DFT results

formula  space group  case  theory  remark  result
Rh2Si  Pnma  (100) surface, outer planes as cut: Rh/Rh/Rh/Si at depths of 0.0/0.3/1.0/1.3 Å, axes: 5.5 × 3.9 × 7.4 Å  optB88-vdW//rev-vdW-DF2  not checked against measurements  E_surf (at mid-range chemical potentials) 2.51 J/m^2
bare α-Al2O3(0001)  -  ordered monolayer of the thiol C11H25NS (R-SH → RS* + H*, R = 11-aminoundecyl, H* on a surface anion), 2.56 molecules per nm², 1 per cell  rev-vdW-DF2  this kind of calculation missed its lab check; such tilts were far too large  chain tilt θt away from the perpendicular to the surface 63 deg
polar orthorhombic (Pca21) Hf0.5Zr0.5O2 with Mg on 6.25% of the cation sites and compensating vacancies on 3.12% of the O sites  -  no applied stress, Hf15Zr15Mg2O62 quasirandom supercell (one configuration), homogeneous reversal via polar-spacer layer interchange  r2SCAN+rVV10  -  transition-state cell volume normalized per cation site 33.45 Å^3; calculated energy band gap (at the transition state) 4.31 eV
HF adsorption on clean Ia-3 Y2O3(111)  -  coverage 0.52 per nm², reacted: split into F (on Y) and H (on O), 1 F-H bond opened  r2SCAN+rVV10  -  QTAIM net charge on the adsorbate's original atoms -0.29 e; VL shift upon adsorption -0.14 eV
TiO2 in the rutile structure with Hf occupying 1 of the Ti sites in 8 formula units  -  film orientation: (110), biaxial strain: -2%, space group: C2/m, axes: ideal rutile cell with a ≤ b  PBEsol on r2SCAN+rVV10 geometries  not checked against measurements; for one orientation of the dopants  average a-axis dynamical effective charge of oxygen -3.02 e; mean Born charge of oxygen in the b direction -3.02 e; mean Z*cc(O) -3.66 e
4H-SiC  P63mc  Cl on C's site, 4H polytype, charge +2, spin 1/2, on the hexagonal site of C, about Cs symmetry, nucleus: Cl with 4 Si at 2.26 to 2.50 Å, part of the defect, 2.5 Å from the atom with the most spin  DD-PBE0 on HSE06 geometries  -  ³⁵Cl nuclear quadrupole coupling constant e²qQ/h 13.2 MHz; ∫(ρ↑ − ρ↓) dV over the atom's Voronoi cell 0.020 electrons
Ir  Fm-3m  free-standing 0.67 nm thick (111) film, 3 atomic layers, with 7.8 H atoms/nm² adsorbed in an ordered layer on the top face, 300 K, current along [10-1]  PBEsol + non-self-consistent spin-orbit coupling on rescaled r2SCAN geometries  not checked against measurements  ballistic conductance per unit width for a Fermi level shift of -0.2 eV 12.6 G₀/nm; ballistic conductance per unit width for a Fermi level shift of -0.1 eV 12.5 G₀/nm; ballistic conductance per unit width for a Fermi level shift of +0.1 eV 12.2 G₀/nm; ballistic conductance per unit width for a Fermi level shift of +0.2 eV 11.9 G₀/nm
product complex of the gas-phase reaction Ru(EtCp)(dmpd) + Si(NH2)4 → Ru(NHSi(NH2)3)(EtCp) + Hdmpd  -  singlet; second reactant: a molecular model of an amino group; surface modeled: silicon nitride; Hdmpd: 2,4-dimethyl-1,3-pentadiene, dmpd: 2,4-dimethylpentadienyl  ωB97M-V//ωB97X-D3(BJ)  not checked against measurements  ΔH_298 with respect to the isolated reactants 63.6 kJ mol⁻¹
a Si dangling bond (backed by three O) near the interface of SiO2 on Si0.75Ge0.25(001) strained to Si  -  3.6 Å into the amorphous SiO2 from interface 2, total charge 0, reaction: Si• + H2 → Si-H + H  RPBE  one path at one site in one model; the same calculation in HSE06 missed its lab check  ΔE‡ (forward) 0.57 eV
heavily aluminum-doped 3C-SiC (F-43m, doping concentration 1.5×10²¹ cm⁻³, 3.12% Si-site substitution)  -  periodically repeated neutral impurity with -43m point symmetry, at the pure host's r2SCAN lattice constants  r²SCAN  not checked against measurements  mean Al nearest-neighbour bond length 1.973 Å; distance of Al from the ideal lattice position 0.00 Å; average first-nearest-neighbor (1NN) distance at the host site prior to substitution 1.887 Å
ZnO  -  Se at the O position (Se_O), neutral, defect concentration 1 × 10²⁰ cm⁻³  HSE06 (partly with r2SCAN force constants) + T-matrix and Boltzmann transport  the same calculation in r2SCAN missed its lab check  mean phonon-defect scattering rate τ⁻¹ at a frequency of 1.5 THz 6.2 ns⁻¹; mean phonon-defect scattering rate τ⁻¹ at a frequency of 2 THz 69 ns⁻¹; mean phonon-defect scattering rate τ⁻¹ at a frequency of 3 THz 45 ns⁻¹; mean phonon-defect scattering rate τ⁻¹ at a frequency of 4 THz 47 ns⁻¹
the reaction SiClCH3* → SiCH3* + Cl* on Ni(111)  -  -  rev-vdW-DF2  -  Si-Cl separation at the saddle point for the dissociating bond 2.57 Å; TS imaginary mode frequency with a frozen slab (absolute value) 84 cm⁻¹; net Bader charge of the adsorbate at the transition state 0.25 e; ΔE_ZPE‡ for the forward reaction -0.01 eV